Calculated properties

1. amorphous In-Ga-Zn oxide (In:Ga:Zn = 4:1:1), O atom (bonded to 3 In and 1 Ga at 1.95 to 2.31 Å), defect-free, quenched sample 2: LAK on r2SCAN geometries (remark: such values missed their lab check; a learned potential made the glass) quadrupole coupling C_Q of ¹⁷O -1.79 MHz
2. beta-Ga2O3 (space group C2/m), C on O's site next to N on O's site, charge 0, spin 1/2, on the O site with 3 Ga at a mean 1.87 Å and the O site with 3 Ga at a mean 1.87 Å, about Cs symmetry, nucleus: Ga with 3 O at 1.83 to 1.84 Å and 1 N at 1.97 Å, 2.75 Å from the atom with the most spin, mean of 2 alike: HSE (remark: this charge is never the stable one; the isotropic part lacks core polarization) principal ⁶⁹Ga hyperfine value (smallest in size) 161 MHz, principal ⁶⁹Ga hyperfine value (middle in size) 162 MHz, principal ⁶⁹Ga hyperfine value (largest in size) 198 MHz
3. C (space group Fd-3m), Hf on C's site, neutral: r²SCAN distance from Hf to C (the 3 nearest C) 1.88 Å, stretching force constant between Hf and C (the 3 nearest C) 37.4 eV/Å², distance from Hf to C (the 4th nearest C) 2.08 Å, stretching force constant between Hf and C (the 4th nearest C) 18.4 eV/Å²
4. gas-phase dissociative attachment (e + NbO(NH₂) → NH₂⁻ + NbO): CCSD(T)//ωB97X-D3(BJ) (remark: not checked against measurements; some of this molecule's thresholds have a large triples correction) thermochemical threshold energy at 0 K 2.91 eV
5. Ti-doped polar orthorhombic ZrO₂ (Pca2₁) with Ti on 12.5% of cation sites, film orientation (111), biaxial strain 0%, alloy model: one Zr₂₈Ti₄O₆₄ SQS, domain state: single, tensor axes: 1 = long axis, 3 = P direction from the fluorite reference: r2SCAN+rVV10 (remark: not checked against measurements) elastic constant C11 247 GPa, elastic constant C22 351 GPa, elastic constant C33 345 GPa, elastic constant C23 95 GPa, elastic constant C13 43 GPa, elastic constant C12 78 GPa
6. dehydrated amorphous SiO₂ with strained, exposed Si sites and 1.4 free OH/nm², reacted CF2 (inserted into a surface Si-O bond), 0.69 nm⁻² coverage: r2SCAN on r2SCAN+rVV10 geometries (remark: one small patch, and a learned potential made the glass; the surface is metastable, as it has a lower form; other products may be lower) shift of the vacuum level by the adsorbate (relative to the adsorbate-free surface) 0.07 eV
7. bare Cu(111), Cl atom (bonded to 3 Cu of the surface) of the adsorbed product of the step SiH2Cl2 → SiH2Cl* + Cl*, coverage 1.14 per nm²: r2SCAN ΔSCF on r2SCAN+rVV10 geometries (remark: not checked against measurements; the product may have lower forms) core-level Cl 2p3/2 binding-energy shift (relative to Cl bonded to Si in gaseous SiH2Cl2, after adding the adsorbate-free surface's work function) -3.27 eV, initial-state part of the Cl 2p3/2 shift (relative to Cl bonded to Si in gaseous SiH2Cl2, after adding the adsorbate-free surface's work function) 0.16 eV, final-state (screening) part of the Cl 2p3/2 shift (relative to Cl bonded to Si in gaseous SiH2Cl2, after adding the adsorbate-free surface's work function) -3.43 eV
8. Hf₀.₅Zr₀.₅O₂:Pb (Pca2₁, 3.12% cation-site substitution, 1.56% of O sites vacant for charge balance), stress-free cell, one SQS of composition Zr₁₆Hf₁₅PbO₆₃, uniform +P to -P reversal, polar ↔ spacer layers: GGA-PBEsol (remark: the same calculation in r2SCAN+rVV10 missed its lab check; another path to the same state is lower; real films switch at far lower fields) intrinsic coercive field from the path's steepest slope (forward) 15.5 MV/cm, intrinsic coercive field from the path's steepest slope (backward) 13.2 MV/cm
9. the gas-phase reaction CHCCHCCHCHO → CHCCHCCH + HCO: a collision-limit estimate on ωB97M-V//PBE0-D3(BJ) with Lindemann falloff (remark: not checked against measurements) log10 of an upper bound on the rate constant in s⁻¹ (300 °C, in 100 Pa of N2) -7.8
10. the gas-phase dissociation ZnH(vinyl)⁻ → Zn(vinyl) + H⁻: ωB97M-V//ωB97X-D3(BJ) (remark: not checked against measurements; more diffuse functions might bind the anion more; the ion is at best metastable) dissociation energy at 0 K 2.28 eV
11. bare Al(111) following bromine adsorption, 10.9 × 10¹⁴ cm⁻² Br added, surface unit cell of 0.83 nm²: r2SCAN+rVV10 (remark: a rebuilt layer, which a real surface needn't reach) mean Bader charge before the modification (lifted surface Al bonded to 4 Br of the added atoms) 0.01 e, mean Bader charge after the modification (lifted surface Al bonded to 4 Br of the added atoms) 2.37 e
12. alpha-Al₂O₃ (space group R3̄c), carbon at an interstitial site (Cᵢ), total magnetic moment 1 μB for q = +1 and 0 μB for q = 0, metastable configuration at q = +1: HSE (remark: one charge is never the lowest (negative U); such energies were too low in their lab check) vertical emission energy if radiative (electron capture at charge +1) 2.92 eV, vertical photoionization energy (electron release from charge 0) 5.86 eV, vertical emission energy if radiative (hole capture at charge 0) 2.26 eV, vertical photoionization energy (hole release from charge +1) 5.19 eV